Calculated properties

r²SCAN gives an ordered alloy with Au on 1 of 16 W sites in W (Im-3m) (neutral W15Au cell of symmetry Pm-3m, in tension along [100], other stresses relaxed) a bond length d of the most stretched W–W pair at a tensile strain of 20% of 3.859 Å.